Calculated properties

crystal, symmetry, functional, result
monoclinic Cs2DyPu2S6, C2/m, r2SCAN+rVV10, shortest Dy–S bond length 2.74 Å; shortest Pu–S bond length 2.74 Å; shortest Cs–S bond length 3.50 Å
cubic SrCaFeNbO6, F-43m, r2SCAN+U shifted to the HSE06 gap, long-wavelength index of refraction 2.15; electronic contribution to the dielectric constant 4.61; refractive index at 589 nm 2.22; Abbe number 20; energy at which direct absorption first reaches 1 per micrometre 3.64 eV; theoretical offset of the absorption onset above the band gap 0.12 eV
monoclinic Cu2HfTeSe2, C2/m, DFT-r2SCAN, electron effective mass m* 0.71 m_e
SrPtWO6, P312, DFT-r2SCAN, distance to the convex hull 115 meV atom⁻¹; E_coh 5.63 eV per atom; calculated density 7.34 g/cc; ΔEf with SOC -2.026 eV per atom